DFT results

Crystal & Symmetry & Functional & Remark & Result \\
\hline
MnCoPd3Ni3 & P-4m2 & MACE-MPA-0 (machine-learned potential) & not the ground state & elastic stiffness coefficient c$_{44}$ 97.77 GPa \\
Mg$_2$ZrGeO$_6$ & R3 & rigid-ion Morse (force field) & - & elastic stiffness coefficient c$_{44}$ 57.35 GPa; Hill-averaged Poisson ratio 0.297; longitudinal acoustic velocity (polycrystalline average) 7.506 km s⁻¹; polycrystalline transverse sound velocity 4.036 km s⁻¹; θ$_D$ from elastic constants 605.5 K \\
Sn$_2$CGe & R3m & PET-MAD-S 1.6 (machine-learned potential) & - & elastic stiffness coefficient c$_{44}$ 30.67 GPa \\
NbSiC$_2$ & P3m1 & PET-MAD-S 1.6 (machine-learned potential) & - & elastic stiffness coefficient c$_{44}$ 74.56 GPa; Hill-averaged Poisson ratio 0.279; longitudinal acoustic velocity (polycrystalline average) 8.272 km s⁻¹; polycrystalline transverse sound velocity 4.581 km s⁻¹; θ$_D$ from elastic constants 658.7 K \\